According to r2SCAN+rVV10, the (011) surface plane of orthorhombic hafnium niobium carbide (HfNb2C2) in Immm, orthorhombic has an E_surf of 2.89 J m-2.
At the r2SCAN meta-GGA level, the (100) surface plane of orthorhombic hafnium zirconium nitride (Hf2ZrN4) in Pnma, orthorhombic shows an E_surf of 1.65 J m-2.
At the r2SCAN+rVV10 level, the (001) surface of ThW2Si2C in P4/mmm shows an E_surf of 1.99 J m-2.
At the r2SCAN meta-GGA level, the (01-1) surface plane of triclinic Fe7Al12 intermetallic in P-1, triclinic shows an E_surf of 1.73 J m-2.
At the r2SCAN meta-GGA level, the (010) surface plane of orthorhombic TiGeSi in Cmcm, orthorhombic shows an E_surf of 1.16 J m-2.
At the r2SCAN meta-GGA level, the (311) surface plane of cubic TiMn15Ni16 intermetallic in Fm-3m, cubic shows an E_surf of 2.25 J m-2.
At the r2SCAN meta-GGA level, the (111) surface of La24BiIn7O48 in Cm (remark: may be polar) shows an E_surf of 0.92 J m-2.
According to r2SCAN meta-GGA, the (10-17) surface plane of rhombohedral barium iridium oxide (Ba3Ir2O9) in R-3m, rhombohedral has an E_surf of 0.69 J m-2.
At the r2SCAN meta-GGA level, the (11-21) surface plane of WC-type vanadium nitride shows an E_surf of 3.62 J m-2.
According to r2SCAN+rVV10, the (11-20) surface plane of WZ aluminum arsenide has an E_surf of 0.90 J m-2.
According to r2SCAN meta-GGA, the (201) surface plane of tetragonal calcium copper phosphide (CaCu4P2) in P42/mnm, tetragonal has an E_surf of 1.11 J m-2.
At the r2SCAN meta-GGA level, the (100) surface of luzonite-type InGa3P4 in P-43m shows an E_surf of 1.09 J m-2.
At the r2SCAN meta-GGA level, the (01-15) surface plane of rhombohedral CdAlSbS in R3m, rhombohedral (remark: may be polar) shows an E_surf of 0.67 J m-2.
According to r2SCAN meta-GGA, the (102) surface plane of alpha-FeB2O4 has an E_surf of 0.91 J m-2.
According to r2SCAN meta-GGA, the (103) surface plane of tetragonal mercury beryllium selenide (HgBeSe2) in I-42d, tetragonal has an E_surf of 0.44 J m-2.
At the r2SCAN meta-GGA level, the (101) surface plane of monoclinic Ta3Nb2Ru intermetallic in C2/m, monoclinic shows an E_surf of 2.58 J m-2.
At the r2SCAN meta-GGA level, the (010) surface plane of orthorhombic Cu2ZnSnSe2S2 in Fmm2, orthorhombic (remark: may be polar) shows an E_surf of 0.47 J m-2.
At the r2SCAN meta-GGA level, the (111) surface plane of monoclinic CaMg11Al intermetallic in C2/m, monoclinic shows an E_surf of 0.79 J m-2.
At the r2SCAN meta-GGA level, the (110) surface plane of tetragonal Ti3Mn2Rh intermetallic in P4/mmm, tetragonal shows an E_surf of 2.13 J m-2.
At the r2SCAN meta-GGA level, the (110) surface plane of orthorhombic bismuth tungstate in Aea2, orthorhombic shows an E_surf of 0.57 J m-2.
At the r2SCAN meta-GGA level, the (10-10) surface plane of hexagonal vanadium gallium carbide (V3GaC2) in P63/mmc, hexagonal shows an E_surf of 2.02 J m-2.
According to r2SCAN+U, the (0001) surface plane of rhombohedral strontium lead vanadium oxide (Sr2PbV2O8) in R3m, rhombohedral has an E_surf of 0.61 J m-2.
At the r2SCAN meta-GGA level, the (0001) surface plane of rhombohedral nickel stannate in R-3, rhombohedral shows an E_surf of 0.96 J m-2.
According to r2SCAN meta-GGA, the (102) surface of LiCuAl2Te4 in I-4 has an E_surf of 0.43 J m-2.